DFT results

| Crystal | System | Theory | Remark | ⁵⁷Fe hyperfine principal value of smallest magnitude [MHz] | ⁵⁷Fe hyperfine principal value of intermediate magnitude [MHz] | Principal ⁵⁷Fe hyperfine coupling constant of largest magnitude [MHz] | Core contribution to A_iso(⁵⁷Fe) [MHz] |
|---|---|---|---|---|---|---|---|
| gallium nitride (GaN) | Li-Fe pair (Li_Ga–Fe_Ga), charge -1, spin 3, about Cs symmetry, nucleus: Fe with 4 N at 1.88 to 2.00 Å, part of the defect and with the most spin | hybrid DFT (HSE06) | transition-metal guests' couplings missed their lab check; a state with opposed spins is lower; not HSE06's ground state; the orbital term is left out, and may be large | -11.9 | -12.1 | -12.4 | -22.6 |